DFT results

PBEsol at r²SCAN's lattice gives P on O's site in monoclinic HfO2 (space group P21/c) (charge -1, at a 3-fold site of O, C1 symmetry) an average distance between the defect P atom and 2 neighboring Hf atoms of 2.387 Å.